Calculated properties

| Crystal | Symmetry | Theory | Result |
|---|---|---|---|
| AuLa2Ge2 | C2/m, #12 | r2SCAN | energy of formation -0.9 eV/atom |
| Pt8NiW2 | C2/m, #12 | r2SCAN | states at the Fermi level 0.84 per eV per atom |
| InCdLiSe3 | Cm, #8 | r2SCAN+rVV10 | volume 27 Å³/atom |
| Ir4Mg8Ca | I4/mmm, #139 | r2SCAN | states at the Fermi level per eV per atom of its element (Ca 3d) 0.37; states at the Fermi level per eV per atom of its element (Ir 5d) 0.83 |